First-principles data

When the (11-20) surface of NaF3 (space group R-3m) (3.7 Å film) is calculated with HSE12, the ionization energy is 10.36 eV.